DFT results

Within r²SCAN, AgBiTe2 (R-3m) (temperature: 300, doping: 20) is found to have a conductivity mass with 10²⁰ electrons per cm³ at 300 K of 0.19 mₑ, a complexity factor with 10²⁰ electrons per cm³ at 300 K of 10.8, a peak power factor with electrons at 300 K for 10 fs along the best axis of 20.4 μW/(cm K²), a conductivity mass with 10²⁰ holes per cm³ at 300 K of 0.22 mₑ, a complexity factor with 10²⁰ holes per cm³ at 300 K of 22.3 and a peak power factor with holes at 300 K for 10 fs along the best axis of 54.3 μW/(cm K²).